First-principles data

aqueous cleavage of the Hf-N bond of Hf(NH2)3-NHHf(NH2)3 (a cluster model of a nitrogen-rich nitride of Hf) by acid hydrolysis with H3O⁺, hydrolysis in 1 M etchant with 3 extra explicit solvent waters
functional: r2SCAN-D4/SMD//B3LYP-D4
remark: this method missed its lab check; the change with temperature is unreliable; the metal has fewer neighbors than in many solids, so may react far more easily than its film; the metal may hold too few waters; ωB97M-V's barriers on metals are below measured ones; forms with a further bridge, which can be much lower, were left out
per-bond log10 TST rate (rate in s⁻¹) for 1 M etchant at T = 80 °C: 8.5
per-bond log10 TST rate (rate in s⁻¹) for 1 M etchant at T = 160 °C: 9.6

cleavage of the Si–O bond by HF in water for the SiF3-OSiH3 cluster model of SiO2, microsolvated by 3 extra waters, 1 mol/L etchant, associative route
functional: DLPNO-CCSD(T)/CBS//B3LYP-D4 plus ωB97M-V/SMD solvation
remark: this method missed its lab check; the change with temperature is unreliable
per-bond log10 TST rate (rate in s⁻¹) for 1 M etchant at T = 80 °C: 4.8

the aqueous cleavage of the Si-N bond of SiH3-NHSiH3 (a cluster model of hydrogen-rich nitride or polysilazane) by HF2⁻, 3 further explicit waters, etchant at 1 mol/L, associative path
functional: ωB97M-V/C-PCM//B3LYP-D4
remark: this method missed its lab check; the change with temperature is unreliable; ωB97M-V's Si-N barriers are far below those from measured etch rates
per-bond log10 TST rate (rate in s⁻¹) for 1 M etchant at T = 80 °C: 3.6

the aqueous cleavage of the Ge-O bond of GeCl3-OGeH3 (a cluster model of GeO2) by H3PO4, 3 further explicit waters, etchant at 1 mol/L, associative path
functional: PBE0-D3(BJ)/SMD//B3LYP-D4
remark: this method missed its lab check; the change with temperature is unreliable
per-bond log10 TST rate (rate in s⁻¹) for 1 M etchant at T = 80 °C: 2.5
per-bond log10 TST rate (rate in s⁻¹) for 1 M etchant at T = 160 °C: 2.3

Si(NHSiH3)(OSiH3)(OH)-NHSiH3 + F⁻ reaction in water (Si–N cleavage, silicon oxynitride cluster model), microsolvated by 3 extra waters, 1 mol/L etchant, associative route
functional: r2SCAN-D4/SMD//B3LYP-D4
remark: this method missed its lab check; the change with temperature is unreliable; ωB97M-V's Si-N barriers are far below those from measured etch rates
per-bond log10 TST rate (rate in s⁻¹) for 1 M etchant at T = 80 °C: 3.4

HF2⁻-mediated Si–O bond scission in the SiO2 model cluster Si(OH)F2-OSiH3 in water, microsolvated by 3 extra waters, 1 mol/L etchant, associative route
functional: PBE0-D3(BJ)/SMD//B3LYP-D4
remark: this method missed its lab check; the change with temperature is unreliable
per-bond log10 TST rate (rate in s⁻¹) for 1 M etchant at T = 80 °C: 5.8

Ge-Sn bond oxidation in GeSn (modeled as a Ge(OH)3-SnH3 cluster) by peracetic acid (PAA) in aqueous solution, stepwise oxidation mechanism, 3 additional explicit waters, etchant concentration 1 mol/L
functional: PBE0-D3(BJ)/SMD//B3LYP-D4
remark: this method missed its lab check; the change with temperature is unreliable; B3LYP-D4 and ωB97M-V disagree, so the saddle may be misplaced
per-bond log10 TST rate (rate in s⁻¹) for 1 M etchant at T = 80 °C: -3.1

aqueous oxidation of the Si-Si bond of Si(OH)-Si under the dimer of a nine-atom cage cut from Si(100) and capped with H (a cluster model of silicon) by H2O2, stepwise oxidation mechanism, 3 additional explicit waters, etchant concentration 1 mol/L
functional: LC-ωPBE-D3(BJ)/SMD//B3LYP-D4
remark: this method missed its lab check; the change with temperature is unreliable
per-bond log10 TST rate (rate in s⁻¹) for 1 M etchant at T = 80 °C: -4.4

Si–O bond cleavage in Si(OH)3-OSi(OH)3 (SiO2 cluster model) by HO2⁻ in aqueous solution with the anion's O–O bond left intact, microsolvated by 3 extra waters, 1 mol/L etchant, associative route
functional: r2SCAN-D4/SMD//B3LYP-D4
remark: this method missed its lab check; the change with temperature is unreliable
per-bond log10 TST rate (rate in s⁻¹) for 1 M etchant at T = 80 °C: 4.0

aqueous cleavage of the Hf-O bond of HfF3-OSi(OH)3 (a cluster model of a silicate of Hf) by water, hydrolysis in pure H₂O, 3 explicit waters in addition to the reactants
functional: r2SCAN-D4/SMD//B3LYP-D4
remark: this method missed its lab check; the change with temperature is unreliable; rough, as its top isn't a saddle; the metal has fewer neighbors than in many solids, so may react far more easily than its film; the metal may hold too few waters; ωB97M-V's barriers on metals are below measured ones; forms with a further bridge, which can be much lower, were left out
decadic logarithm of the Eyring–Polanyi rate per bond in s⁻¹ at 80 °C in neat water: 3.5
decadic logarithm of the Eyring–Polanyi rate per bond in s⁻¹ at 160 °C in neat water: 5.3

Si–C scission (cluster: SiF3-CH3, model for: low-k OSG, etchant: HF, solvent: water), no further explicit waters, etchant at 1 mol/L, direct path with no adduct
functional: LC-ωPBE-D3(BJ)/SMD//B3LYP-D4
remark: this method missed its lab check; the change with temperature is unreliable
per-bond log10 TST rate (rate in s⁻¹) for 1 M etchant at T = 80 °C: -12.6

the aqueous cleavage of the Si-O bond of Si(OH)3-OSi(OH)3 (a cluster model of SiO2) by H2F3⁻, 3 further explicit waters, etchant at 1 mol/L, associative path
functional: ωB97M-V/C-PCM//B3LYP-D4
remark: this method missed its lab check; the change with temperature is unreliable
per-bond log10 TST rate (rate in s⁻¹) for 1 M etchant at T = 80 °C: 5.2

attack of water that breaks the Ge–Ge bond of the SiGe cluster model Ge(GeH3)(SiH3)(OH)-GeH3 in the aqueous phase, pure water, 3 explicit water molecules added, direct reaction, no adduct formed
functional: LC-ωPBE-D3(BJ)/SMD//B3LYP-D4
remark: this method missed its lab check; the change with temperature is unreliable; ωB97M-V's barriers for Ge and SiGe are far above those from measured etch rates
decadic logarithm of the Eyring–Polanyi rate per bond in s⁻¹ at 80 °C in neat water: -11.8
decadic logarithm of the Eyring–Polanyi rate per bond in s⁻¹ at 160 °C in neat water: -8.8

reaction of H2O2 with GaF2(H2O)–OGa(OH)2(H2O) (model compound for Ga2O3) in water that cleaves the Ga–O linkage but not the reagent's O–O bond, plus 3 explicit H2O, etchant conc. 1 M, route beginning with attachment of the incoming group to the metal
functional: ωB97M-V/C-PCM//B3LYP-D4
remark: this method missed its lab check; the change with temperature is unreliable; the metal has fewer neighbors than in many solids, so may react far more easily than its film; the metal may hold too few waters; ωB97M-V's barriers on metals are below measured ones; forms with a further bridge, which can be much lower, were left out
per-bond log10 TST rate (rate in s⁻¹) for 1 M etchant at T = 80 °C: 4.6

the aqueous cleavage of the Si-Si bond of Si(SiH3)2(OH)-SiH3 (a cluster model of silicon) by HF, 2 further explicit waters, etchant at 1 mol/L, associative path
functional: PBE0-D3(BJ)/SMD//B3LYP-D4
remark: this method missed its lab check; the change with temperature is unreliable
per-bond log10 TST rate (rate in s⁻¹) for 1 M etchant at T = 80 °C: -4.8

aqueous-phase attack of the HF2⁻ ion that cleaves the Si–N bond of Si(NH2)3-NHSiH3 (a cluster representing silicon nitride), microsolvated by 3 extra waters, 1 mol/L etchant, associative route
functional: LC-ωPBE-D3(BJ)/SMD//B3LYP-D4
remark: this method missed its lab check; the change with temperature is unreliable; probably overstates the barrier, as another protonated group would leave first; ωB97M-V's Si-N barriers are far below those from measured etch rates
per-bond log10 TST rate (rate in s⁻¹) for 1 M etchant at T = 80 °C: 4.0

Si–Si bond scission by aqueous OH⁻ in SiH(GeH3)2-SiH3 (SiGe cluster model), microsolvated by 3 extra waters, 1 mol/L etchant, associative route
functional: ωB97M-V/C-PCM//B3LYP-D4
remark: this method missed its lab check; the change with temperature is unreliable
per-bond log10 TST rate (rate in s⁻¹) for 1 M etchant at T = 80 °C: 3.9

aqueous cleavage of the Si-Si bond of Si(OH)3-SiH2CH3 (a cluster model of carbon-doped silicon) by OH⁻, microsolvated by 3 extra waters, 1 mol/L etchant, associative route
functional: DLPNO-CCSD(T)/CBS//B3LYP-D4 plus ωB97M-V/SMD solvation
remark: this method missed its lab check; the change with temperature is unreliable; B3LYP-D4 and ωB97M-V disagree, so the saddle may be misplaced
per-bond log10 TST rate (rate in s⁻¹) for 1 M etchant at T = 80 °C: 4.8

aqueous cleavage of the Si-O bond of SiF3-OSi(CH3)3 (a cluster model of a silylated oxide or low-k film) by F⁻, microsolvated by 3 extra waters, 1 mol/L etchant, associative route
functional: r2SCAN-D4/SMD//B3LYP-D4
remark: this method missed its lab check; the change with temperature is unreliable
per-bond log10 TST rate (rate in s⁻¹) for 1 M etchant at T = 80 °C: 6.7

reaction of Ge(SiH3)(OH)2–SiH3 (model compound for SiGe) with HF and the H3O⁺ ion that cleaves the Ge–Si linkage in water, reactants plus 3 explicit H2O, preformed etchant complex conc. 1 M, associative mechanism
functional: PBE0-D3(BJ)/SMD//B3LYP-D4
remark: this method missed its lab check; the change with temperature is unreliable; ωB97M-V's barriers for Ge and SiGe are far above those from measured etch rates
per-bond log10 TST rate (rate in s⁻¹) for 1 M preassociated etchant at T = 80 °C: -12.1

aqueous cleavage of the Si-O bond of Si(OSi(OH)3)(OH)2-OSi(OH)3 (a cluster model of SiO2) by water, neat H₂O, associative path, 3 added explicit H₂O
functional: r2SCAN-D4/SMD//B3LYP-D4
remark: this method missed its lab check; the change with temperature is unreliable
decadic logarithm of the Eyring–Polanyi rate per bond in s⁻¹ at 80 °C in neat water: 1.0
decadic logarithm of the Eyring–Polanyi rate per bond in s⁻¹ at 160 °C in neat water: 1.6

the aqueous cleavage of the Si-O bond of Si(OH)3-OSiH3 (a cluster model of SiO2) by HF2⁻, no further explicit waters, etchant at 1 mol/L, associative path
functional: DLPNO-CCSD(T)/CBS//B3LYP-D4 plus ωB97M-V/SMD solvation
remark: this method missed its lab check; the change with temperature is unreliable; with so few waters the separated reactants lie too high, so the etchant seems too reactive
per-bond log10 TST rate (rate in s⁻¹) for 1 M etchant at T = 80 °C: 7.4

aqueous cleavage of the Si-Si bond of SiH(OSiH3)2-SiH3 (a cluster model of silicon's native oxide) by F⁻, microsolvated by 3 extra waters, 1 mol/L etchant, associative route
functional: PBE0-D3(BJ)/SMD//B3LYP-D4
remark: this method missed its lab check; the change with temperature is unreliable; B3LYP-D4 and ωB97M-V disagree, so the saddle may be misplaced
per-bond log10 TST rate (rate in s⁻¹) for 1 M etchant at T = 80 °C: 2.0

the aqueous cleavage of the Si-O bond of Si(OH)2F-OSi(OH)3 (a cluster model of SiO2) by HF with acetic acid, 3 further explicit waters, etchant at 1 mol/L, its parts already together, associative path
functional: r2SCAN-D4/SMD//B3LYP-D4
remark: this method missed its lab check; the change with temperature is unreliable
per-bond log10 TST rate (rate in s⁻¹) for 1 M preassociated etchant at T = 80 °C: 6.4

OH⁻-mediated B–N bond scission in the SiBN model cluster B(OH)2-NHSiH3 in water, microsolvated by 3 extra waters, 1 mol/L etchant, associative route
functional: r2SCAN-D4/SMD//B3LYP-D4
remark: this method missed its lab check; the change with temperature is unreliable
per-bond log10 TST rate (rate in s⁻¹) for 1 M etchant at T = 80 °C: 3.6

splitting of the Ge-H bond of the SiGe model compound Ge(SiH3)3-H by the F⁻ anion in water, adduct-free direct pathway, 1 M etchant, 3 added explicit waters
functional: LC-ωPBE-D3(BJ)/SMD//B3LYP-D4
remark: this method missed its lab check; the change with temperature is unreliable; a lower path may exist; ωB97M-V's barriers for Ge and SiGe are far above those from measured etch rates
per-bond log10 TST rate (rate in s⁻¹) for 1 M etchant at T = 80 °C: -17.6

cleavage of the Ga–N bond by HF in water for the Ga(OH)2(H2O)-NHGa(OH)2(H2O) cluster model of GaN, plus 3 explicit H2O, etchant conc. 1 M, route beginning with attachment of the incoming group to the metal
functional: r2SCAN-D4/SMD//B3LYP-D4
remark: this method missed its lab check; the change with temperature is unreliable; the metal has fewer neighbors than in many solids, so may react far more easily than its film; the metal may hold too few waters; ωB97M-V's barriers on metals are below measured ones; forms with a further bridge, which can be much lower, were left out
per-bond log10 TST rate (rate in s⁻¹) for 1 M etchant at T = 80 °C: 5.3

aqueous cleavage of the Si-O bond of Si(OH)-O at a corner of the prism Si6O9, on the edge between its two triangles, whose other corners bear H (a cluster model of SiO2) by F⁻, microsolvated by 3 extra waters, 1 mol/L etchant, associative route
functional: PBE0-D3(BJ)/SMD//B3LYP-D4
remark: this method missed its lab check; the change with temperature is unreliable
per-bond log10 TST rate (rate in s⁻¹) for 1 M etchant at T = 80 °C: 1.7

aqueous cleavage of the Ga-O bond of [Ga(OH)3-OSi(OH)3]⁻ (a cluster model of a silicate of Ga) by F⁻, plus 3 explicit H2O, etchant conc. 1 M, route beginning with attachment of the incoming group to the metal
functional: LC-ωPBE-D3(BJ)/SMD//B3LYP-D4
remark: this method missed its lab check; the change with temperature is unreliable; continuum solvation is poor at so high a charge; the metal has fewer neighbors than in many solids, so may react far more easily than its film; the metal may hold too few waters; ωB97M-V's barriers on metals are below measured ones; forms with a further bridge, which can be much lower, were left out
per-bond log10 TST rate (rate in s⁻¹) for 1 M etchant at T = 80 °C: 0.9

the aqueous cleavage of the Ge-O bond of GeH2(GeH3)-OH (a cluster model of germanium) by HF2⁻, 3 further explicit waters, etchant at 1 mol/L, associative path
functional: r2SCAN-D4/SMD//B3LYP-D4
remark: this method missed its lab check; the change with temperature is unreliable; rough, as its top isn't a saddle
per-bond log10 TST rate (rate in s⁻¹) for 1 M etchant at T = 80 °C: 3.4

aqueous Si–N bond cleavage in Si(NH2)2(OH)-NHSiH3 (Si3N4 cluster model) by H2O with the assistance of HF, microsolvated by 3 extra waters, 1 mol/L etchant, associative route
functional: LC-ωPBE-D3(BJ)/SMD//B3LYP-D4
remark: this method missed its lab check; the change with temperature is unreliable; probably overstates the barrier, as another protonated group would leave first; ωB97M-V's Si-N barriers are far below those from measured etch rates
per-bond log10 TST rate (rate in s⁻¹) for 1 M etchant at T = 80 °C: 4.8

the aqueous cleavage of the Si-O bond of SiF3-OSiH3 (a cluster model of SiO2) by water (helped by H2SO4), 3 further explicit waters, etchant at 1 mol/L, its parts already together, associative path
functional: LC-ωPBE-D3(BJ)/SMD//B3LYP-D4
remark: this method missed its lab check; the change with temperature is unreliable
per-bond log10 TST rate (rate in s⁻¹) for 1 M preassociated etchant at T = 80 °C: 4.1
per-bond log10 TST rate (rate in s⁻¹) for 1 M preassociated etchant at T = 160 °C: 4.0